Computed values

HSE06 predicts that hydrogen interstitial (H_i) in amorphous InGaZnO₄ (model 3 (168 atoms/cell), Fermi level at EC, reservoir ½H₂) (remark: a learned potential made the glass; not checked against measurements) has an E_f at the most stable site (q = +1) of -1.37 eV and an E_form at the most stable site (q = -1, hydride only for q = -1) of 0.48 eV.